1. rock-salt MgS in Fm-3m, +1.5% uniaxial strain along [110]: PBEsol on HSE06 bands + SOC electron mobility averaged over all directions at 300 K 133.9 cm² V⁻¹ s⁻¹, longitudinal electron mobility (parallel to stress, 300 K) 158.8 cm² V⁻¹ s⁻¹, mean transverse electron mobility (⊥ to the loading axis, 300 K) 121.5 cm² V⁻¹ s⁻¹, μp at 300 K (isotropic average) 27.30 cm² V⁻¹ s⁻¹, μp (∥ stress, 300 K) 6.085 cm² V⁻¹ s⁻¹, mean transverse hole mobility μh (⊥ loading axis, T = 300 K) 37.90 cm² V⁻¹ s⁻¹
2. PtHfSi in F4̄3m, #216, +1.5% biaxial strain in the (111) plane: PBEsol on HSE06 bands + SOC electron mobility averaged over all directions at 300 K 52.40 cm² V⁻¹ s⁻¹, mean electron mobility in the plane of strain at 300 K 55.36 cm² V⁻¹ s⁻¹, μn (300 K, normal to strain plane) 46.47 cm² V⁻¹ s⁻¹, μp at 300 K (isotropic average) 206.5 cm² V⁻¹ s⁻¹, average hole mobility in the strained plane at 300 K 130.9 cm² V⁻¹ s⁻¹, p-type carrier mobility at 300 K, perpendicular to the plane of applied strain 357.7 cm² V⁻¹ s⁻¹
3. Si-I: PBEsol on HSE06 bands + SOC electron mobility averaged over all directions at 300 K 1475 cm² V⁻¹ s⁻¹, μp at 300 K (isotropic average) 553.4 cm² V⁻¹ s⁻¹; vs experiment: electron mobility = 1400 cm²/(V s) (300 K), hole mobility = 500 cm²/(V s) (diamond structure, 293 K)
4. rock-salt CaTe in Fm3̄m, #225, at 1.5 GPa: PBEsol on HSE06 bands + SOC electron mobility averaged over all directions at 300 K 113.9 cm² V⁻¹ s⁻¹, μp at 300 K (isotropic average) 94.20 cm² V⁻¹ s⁻¹